First-principles data

[vdW-DF-cx] Sb3Te2Se (P-3m1, trigonal): formation energy per atom = -0.14 eV per atom
[anisotropic Eliashberg theory in r2SCAN] Zr5TaC6 (C2/m, monoclinic): anisotropic Eliashberg T_c (r2SCAN) = 0.1 K
[DFT-HSE06] Sr12Al14O33 (S12A7) (I-4, tetragonal): computed bandgap energy = 2.84 eV
[DFT-r2SCAN] Ti3Sb (Pm-3n, cubic): density ρ = 6.17 g/cm³, energy relative to competing phases = -31 meV per atom, cohesive energy (E_coh) = 4.59 eV per atom, electronic density of states at the Fermi level N(E_F) = 0.64 per eV per atom
[DFT-HSE06] TlCuTiSe3 (Cmcm, orthorhombic): computed smallest valence-to-conduction band separation at the same k-point = 0.22 eV, density ρ = 6.77 g/cm³, energy relative to competing phases = 52 meV per atom
[DFT-HSE06] TaNb2O6 (P21/c): computed smallest valence-to-conduction band separation at the same k-point = 1.07 eV, computed electronic band gap E_g with SOC included = 1.05 eV, density ρ = 7.34 g/cm³, energy relative to competing phases = 41 meV per atom
[AMSET (on r2SCAN's bands)] Ba3Y4O9 (R3), wavelength: 355, thickness: 2000, diameter: 50, bias: 3, gap: HSE06, bands: semilocal: electron mobility (μ_e) in the PD = 22.2 cm² V⁻¹ s⁻¹, mobility μ_p of holes in the photodiode material = 2.2 cm² V⁻¹ s⁻¹
[r2SCAN+rVV10] Nb2Se (P4/nmm, tetragonal): computed bandgap energy = 0.00 eV